Calculated properties

## clean (100) surface of TiN, reaction [C4H9S]* + Ru(cymene)(chd) → [C4H9S]Ru(cymene)* + chd (Ru(cymene)(chd) = (1,3-cyclohexadiene)(p-cymene)ruthenium) at a full inhibitor layer of butanethiol (bound by BuSH → C4H9S* + ½ H2; 5.6 per nm²), 1.78 nm² supercell
optB88-vdW//r2SCAN+rVV10 results
remark: not checked against measurements; from a constrained structure, not a true saddle; its electronic state is in doubt; the reference layer relaxed to a lower form
transition-state energy (relative to the separated reactants): 5.95 eV
activation barrier (from the adsorbed state): 6.71 eV

## clean W(110) surface, reaction Hf(MeCp)2Me(OMe) → Hf(MeCp)2(OMe)* + Me* (Hf(MeCp)2Me(OMe) = methoxo(methyl)bis(methylcyclopentadienyl)hafnium) at a full inhibitor layer of aniline (bound by aniline → C6H6N* + ½ H2; 2.7 per nm²), less one molecule per cell,, 1.48 nm² supercell
rev-vdW-DF2//r2SCAN+rVV10 results
remark: not checked against measurements; a lower path may exist; an unconfirmed saddle
transition-state energy (relative to the separated reactants): -0.02 eV
activation barrier (from the adsorbed state): 0.99 eV
shift of the transition-state energy by the inhibitor (inhibited less uninhibited surface, each at its best site): 2.52 eV